Computed values

| Crystal | Symmetry | Functional | Result |
|---|---|---|---|
| scandium gallium germanide ScGa2Ge | P4/mmm, no. 123 | r2SCAN | reflectivity (450 nm) 70 %; reflectivity (550 nm) 69 %; reflectivity (633 nm) 67 %; reflectivity (650 nm) 68 % |
| sodium beryllium antimonide NaBeSb | P6_3/mmc, no. 194 | r2SCAN | K0 37 GPa |
| cesium neptunium vanadium fluoride Cs2NpV3F12 | C2/m, no. 12 | r2SCAN+U | ħω_p 0.55 eV; √⟨v_F²⟩ 0.67 ×10⁵ m/s; ρ0 × λ 119 ×10⁻¹⁶ Ω m²; lowest free-carrier plasma energy 0.17 eV; maximum Drude plasma frequency 0.78 eV; ρλ product along the best axis 62.3 ×10⁻¹⁶ Ω m² |
| erbium cobalt boride ErCo2B2 | I4/mmm, no. 139 | r2SCAN | average interband contribution to Im(ε) in the 800–2500 nm range 23 |
| potassium lithium lanthanum bromide KLiLa2Br8 | P2/m, no. 10 | r2SCAN+rVV10 | V/N 34.9 Å^3/atom |
| lanthanum rhodium germanide La5RhGe2 | Pbam, no. 55 | r2SCAN | electron occupation of the 4s subshell per germanium atom 1.4; germanium 4s band centre (filled states only, Fermi level at zero) -7.75 eV; electron occupation of the 4p subshell per germanium atom 3.0; germanium 4p band centre (filled states only, Fermi level at zero) -1.57 eV |
| cesium lithium mercury bromide CsLiHgBr4 | P2_1/m, no. 11 | r2SCAN+rVV10 | nearest-neighbour bond length d(Li–Br) 2.47 Å; nearest-neighbour bond length d(Hg–Br) 2.53 Å; nearest-neighbour bond length d(Cs–Br) 3.53 Å |
| intermetallic Mg2In3Ga4 | P-1, no. 2 | r2SCAN | mean atoms-in-molecules (AIM) charge on Mg 1.52 e; mean atoms-in-molecules (AIM) charge on In -0.09 e; mean atoms-in-molecules (AIM) charge on Ga -0.69 e |